Simulation summary

| formula | space group | case | functional | remark | result |
|---|---|---|---|---|---|
| Li2PdAl | F-43m | - | TASK | not checked against measurements | product ρλ of resistivity and mean free path (constant mean free path) 8.28 ×10⁻¹⁶ Ω m² |
| anatase TiO2 co-doped with 1 Ga substituting for Ti and 1 interstitial H per 8 formula units | - | most stable of the configurations tested, unstressed, P1 space group, axes in the ideal anatase setting with a ≤ b | PBEsol on r2SCAN+rVV10 geometries | not checked against measurements | mean Born effective charge of O along a -3.12 e; mean Born effective charge of O along b -2.95 e; mean Born effective charge of O along c -2.62 e; mean Born effective charge of H along a 0.80 e; mean Born effective charge of H along b 0.43 e; mean Born effective charge of H along c 0.45 e |
| methylated amorphous SiO2 (a model of SiOCH), with 2.8 Si-CH3 and 1.4 OH per nm² | - | reaction C4H12NSi* + H2 → C4H13NSi + H* at a full inhibitor layer of bis(dimethylamino)dimethylsilane (bound by SiMe2(NMe2)2 + H* → SiC4H12N* + C2H7N; 0.7 per nm²), 1.45 nm² cell | rev-vdW-DF2//r2SCAN+rVV10 | r2SCAN+rVV10 missed its lab check on layers' densities and losses; one patch of a glass that a learned potential made; the slab may have a lower form | activation barrier (from the adsorbed state) 2.45 eV; transition-state energy (relative to the separated reactants) 2.39 eV; reaction energy (from the separated reactants to the adsorbed products) 1.00 eV; reaction energy (from the separated reactants to the separated products) 1.53 eV; desorption energy of the gaseous product 0.53 eV |
| reaction Si3H8* → SiH3SiH2* + SiH3* on Si-terminated tetragonal MoSi2(112) precovered with 16.9 Si per nm² | - | simulation cell of 1.24 nm² in the surface plane | harmonic transition-state theory on RPBE//rev-vdW-DF2 | the layer has a lower arrangement that the search missed; the surface itself rearranges; counts from the reactant's rearranged layer | log10 of the reaction probability per collision from the gas (300 °C) -15.6 |
| an O vacancy near the interface of amorphous HfO2 on amorphous In3GaZn2O8 | - | 3.3 Å into the amorphous HfO2 from interface 1, at a site bonded to 4 Hf, Fermi level at the VBM of amorphous In3GaZn2O8, against O2 molecules | r2SCAN meta-GGA | one site in one model; a nearby site is lower; a lower state of another sort isn't counted; includes a wider rearrangement of the stack; not converged with the cell's size; a lower structure may be missing; not checked against measurements | formation energy (charge +2) 0.91 eV |
| amorphous 1:2:1 indium-gallium-zinc oxide | - | In atom (bonded to 6 O; 3.80 Å from the defect) at an O vacancy (charge +2; the missing O was bonded to 1 In, 2 Ga and 1 Zn; nearest metals Ga at 2.4 Å, Zn at 2.5 Å, In at 2.5 Å, Ga at 2.8 Å and Ga at 3.6 Å) | HSE06 on r2SCAN geometries | such values missed their lab check, which had only other elements; a learned potential made the glass | quadrupole coupling C_Q of ¹¹⁵In -92 MHz |
| gas-phase reaction Zr(MeCp)(NEt2)3 → Zr(MeCp)(NEt2)2 + NEt2 | - | - | a collision-limit estimate on ωB97M-V//PBE0-D3(BJ) | not checked against measurements | log10 of an upper bound on the high-pressure rate constant in s⁻¹ (200 °C) -16.6; log10 of an upper bound on the high-pressure rate constant in s⁻¹ (300 °C) -10.0; log10 of an upper bound on the high-pressure rate constant in s⁻¹ (400 °C) -5.5 |
| gaseous GeOCl | - | name: chlorooxogermanium | ωB97M-V//ωB97X-D3(BJ) | not checked against measurements; spin-contaminated | vertical ionization energy 10.51 eV |
| H interstitial in an amorphous Ga-Zn mixed oxide (Ga:Zn = 2:1 by moles of metal) | - | in charge state -1, bonded as H–O(Zn)2(Ga) with O–Zn 2.02, 2.11 Å and O–Ga 2.23 Å, next O 2.19 Å from H | r2SCAN meta-GGA | a learned potential made the glass; this method's wavenumbers just missed their lab check | harmonic O-H stretch wavenumber 3725 cm-1; O-H bond length 0.967 Å; Bader charge of H 0.57 e |
| gaseous VOBr3 | - | name: tribromooxovanadium | ωB97X-D3(BJ) | - | zero-point energy 0.191 eV; lowest harmonic wavenumber 82 cm-1; highest harmonic wavenumber 1187 cm-1 |
| reaction Ru(dmbd)(CO)3* + O* → Ru(CO)3* + CH3C(CH2)C(CH2)(CH3)O* on Ru(10-11) | - | dmbd: 2,3-dimethylbutadiene | RPBE//rev-vdW-DF2 | a much lower path may exist | activation barrier from the separately adsorbed reactants 1.92 eV |
| O vacancy near the interface of SiO2 on the polar faces of 4H-SiC | - | 5.0 Å inside the amorphous SiO2 layer from interface 1, which it forms with the Si face ((0001)) of 4H-SiC, at a site with 2 bonds to Si | TASK | one site in one model; the same calculation in HSE06 missed its lab check | effective correlation energy U (charge +1) -0.45 eV |
| the aqueous conversion of [Cd(C2H7NO)(H2O)4]²⁺ (octahedral, singlet, ligand bound by 1 alcohol OH and 1 amine N, protonated at coordinated alcohol O) to [Cd(C2H7NO)(H2O)3]²⁺ (trigonal bipyramidal, singlet, ligand bound by 1 alcohol OH and 1 amine N, protonated at coordinated alcohol O) | - | balanced by liquid water; ligand, in any protonation state: ethanolamine | PBE0-D3(BJ)/SMD//B3LYP-D4 with no outer waters | not checked against measurements | standard Gibbs energy change at 25 °C 8.1 kJ/mol |
| thermal ALD of CoSi on Co/Si-terminated CoSi(100) from Co(Me-amd)2, then SiH4 | - | doses: 10 Pa for 2 s then 100 Pa for 10 s, with 5 s purges, Me-amd: N,N'-dimethylacetamidinate | a mean-field microkinetic model on RPBE//rev-vdW-DF2 (worse than guessing on published processes) | this model missed its lab check; growth from the precursor alone may be false; the precursor already loosens a ligand as it lands; the model has no sink for the precursor's carbon, so any that stays limits growth; unlimited, CVD-like growth from an endless supply of gas, off the film's composition, with solid C favoured; the amount may depend on the film's assumed reach | net Co growth per cycle (200 °C) 180 atoms/nm²; net Si growth per cycle (200 °C) 360 atoms/nm² |
| hydroxylated (0001) surface of α-Al2O3 with a bridging OH density of 15.3 nm⁻² | - | Ga atom (bonded to 3 C, and to O of the surface) of intact adsorbed GaMe3, adsorbed at an areal density of 0.73/nm² | r2SCAN ΔSCF on r2SCAN+rVV10 geometries | not checked against measurements | core-level Ga 2p3/2 binding-energy shift (relative to Ga bonded to 3 C in gaseous GaMe3) -2.22 eV; initial-state part of the Ga 2p3/2 shift (relative to Ga bonded to 3 C in gaseous GaMe3) -1.21 eV; final-state (screening) part of the Ga 2p3/2 shift (relative to Ga bonded to 3 C in gaseous GaMe3) -1.01 eV |
| amorphous InGaZnO4 | - | O atom (bonded to 2 In, 1 Ga and 1 Zn at 1.89 to 2.22 Å), quenched, defect-free, sample ID 7 | r2SCAN meta-GGA | such values missed their lab check; a learned potential made the glass | quadrupole coupling C_Q of ¹⁷O -3.46 MHz; field-gradient asymmetry η 0.75 |